Simulation summary

* gas-phase dissociative ionization e⁻ + PhCOOH → Ph⁺ + HOCO + 2 e⁻, parent molecule: benzoic acid: B2GP-PLYP-D3(BJ)//ωB97X-D3(BJ) (remark: this method's mean absolute error is over its lab check's limit) thermochemical threshold E_th(0 K) 12.78 eV
* amorphous HfO2 with 6.7 OH per nm², reaction HfCp2Cl2 → HfC10H10Cl* + Cl* (HfCp2Cl2 = dichlorobis(cyclopentadienyl)hafnium), 1.19 nm² cell: rev-vdW-DF2//r²SCAN+rVV10 (remark: r2SCAN+rVV10 missed its lab check on barriers; one patch of a glass that a learned potential made; the saddle covers only part of the step) E_TS − E_IS, with the adsorbed state as initial state (IS) 1.08 eV, E_TS relative to the separated reactants -0.08 eV
* N at the Σ5 (210)[001] symmetric tilt grain boundary in fcc Cu, interstitial, 3.5 solute atoms per nm²: r2SCAN meta-GGA (remark: the solute changed the boundary's structure) closest N-Cu approach 1.94 angstrom, Bader charge of the N solute -1.24 e, GB expansion along the plane normal, referenced to the clean GB 0.20 angstrom
* heavily doped InP (F-43m) with 1.56% substitution of In by Cd ([Cd] = 3.1×10²⁰ cm⁻³), periodic array of neutral dopants, at the undoped r2SCAN+rVV10 lattice, no spin-orbit coupling: r2SCAN meta-GGA (remark: not checked against measurements) impurity scattering potential for holes (rms matrix element times cell volume) at q = 0.46 Å⁻¹ and 0.16 eV from the valence band edge 48 eV Å³
* freestanding (110)-oriented ZrO2 thin film 12 cation layers thick, cut from the ferroelectric orthorhombic Pca2_1 phase, polar axis c, bare: PBEsol on r²SCAN+rVV10 geometries (remark: not checked against measurements) surface energy per unit area (mean of both faces) 1.53 J m⁻², energy above the bulk monoclinic (P21/c) polymorph 348.0 meV per cation, bulk energy difference ΔE, parent phase minus monoclinic (P21/c) phase 52.3 meV per cation, magnitude of the vacuum potential step across the slab 0.01 eV
* SiCl3 + H⁻ channel of DEA to gaseous SiHCl3: CCSD(T)//ωB97X-D3(BJ) (remark: not checked against measurements) thermochemical threshold E_th(0 K) 3.22 eV
* a-InGaZnO4 at a low density of 5.24 g/cm³, O atom (neighbours Ga at 1.85 Å (which has 4 O), Zn at 1.95 Å (4 O), In at 2.01 Å (5 O)), defect-free, quenched sample 6: HSE06 ΔSCF on r²SCAN geometries (remark: not checked against measurements; a learned potential made the glass) ΔE_B(O 1s) with respect to the pristine-film O average -0.52 eV
* one silver atom incorporated on the silicon sublattice in the outermost plane of the silicon-terminated (110) face of Mo3Si: BEEF-vdW on rescaled rev-vdW-DF2 geometries (remark: the same calculation in rev-vdW-DF2 missed its lab check on pure metals) substitutional formation energy E_form (Ag supplied by solid silver, Si removed to solid silicon) 1.64 eV, E_segr from a like site at 3.2 Å depth to this site (negative if exothermic) -1.14 eV